Simulation summary

HSE06 predicts that an O atom (bonded to 3 Zn at 1.91 to 2.21 Å and 1 In at 2.17 Å; 3.7 Å from the defect's centre; 2.8 Å into the amorphous InGaZn4O7 from the interface) at an O vacancy with added 2 H (charge +2; 1.4 Å into the amorphous InGaZn4O7 from the interface) in a stack of a-HfO$_{2}$ on a-InGaZn$_{4}$O$_{7}$ (remark: one small model of the interface; includes a wider rearrangement of the stack; atoms move off their sites) has a q_O (IAO, ground state) of -1.25 e. HSE06 predicts that an O atom (bonded to 1 H at 1.03 Å and 3 In at 2.15 to 2.22 Å; bonded to the added H; 5.0 Å into the amorphous In2O3 from the interface) at N on O's site with added H (charge +6; 4.6 Å into the amorphous In2O3 from the interface) in a stack of a-HfO$_{2}$ on a-In$_{2}$O$_{3}$ (remark: one small model of the interface; includes a wider rearrangement of the stack; an unsure alignment; atoms move off their sites) has a q_O (IAO, ground state) of -0.75 e. HSE06 predicts that an O atom (bonded to 3 Ga at 1.82 to 1.95 Å; 5.1 Å into the β-Ga2O3 from the interface) in a stack of amorphous SiO2 on β-Ga2O3(001) (remark: one small model of the interface) has a q_O (IAO, ground state) of -0.77 e. HSE06 gives an O atom (bonded to 1 Si at 1.61 Å and 1 Al at 1.75 Å with an angle of 118°; 2.4 Å from the defect's centre; 0.4 Å into the amorphous SiO2 from the interface) at an O vacancy with added H (charge -1; 1.4 Å into the amorphous Al2O3 from the interface) in a stack of a-Al$_{2}$O$_{3}$ on a-SiO$_{2}$ (remark: one small model of the interface; includes a wider rearrangement of the stack) a q_O (IAO, ground state) of -0.94 e.